Computed values

DFT (LDA) gives a two-dimensional crystal of PbSnBr4 in C2/m (2 layers) an electron affinity of 4.67 eV. DFT (PBEsol) predicts that a thin film exposing the (100) face of BaHCl (about 9 Å thick, with Pb for the outermost Ba) has an electron affinity of 2.86 eV. r²SCAN+D4 gives a two-dimensional crystal of Sb4S3Te3 in Cm (1 layer) (remark: doubtful) an electron affinity of 4.84 eV. DFT (PBEsol) gives the (0001) surface of β-Sn3N4 in P63/m (8.6 Å film) an electron affinity of 5.75 eV. DFT (PBE) gives the (010) surface plane of Cd3ZnSe2Te2 in Cm (8.9 Å film) an electron affinity of 4.07 eV. RPBE predicts that the (110) surface of HfZrO4 in I41/a (3.6 Å film) has an electron affinity of 2.12 eV. HSE06@PBE predicts that a two-dimensional crystal of claudetite I (As2O3) (1 layer) has an electron affinity of 1.47 eV. DFT (r2SCAN) predicts that the (110) surface plane of tetragonal LiInO2 (7.7 Å film) has an electron affinity of 3.57 eV. r²SCAN+D3(BJ) gives a sheet of hexagonal GaTe in P63/mmc (1 layer) an electron affinity of 3.74 eV. DFT (PBE) gives the (001) surface of Cu2GaAlO4 in Pnnm (5.8 Å film) an electron affinity of 3.78 eV. DFT (LDA) predicts that the (11-20) surface of MgZnO2 in P3m1 (9.8 Å film) has an electron affinity of 4.05 eV. DFT (PBEsol) gives the (0001) surface of hexagonal La2O3 in P-3m1 (18.1 Å film) an electron affinity of 1.61 eV. As measured, La2O3 (P-3m1) has an electron affinity of 1.9 eV.